Simulation summary

Crystal	Case	Functional	Remark	¹⁷O quadrupolar coupling constant C_Q [MHz]
InGaZnO4 (amorphous, quench rate = 270 K/ps)	O atom (bonded to 2 In and 2 Zn at 1.94 to 2.20 Å), no defects, quench #4	r2SCAN with semicore states	such values missed their lab check; a learned potential made the glass; the sign means little, as η is near 1	-2.61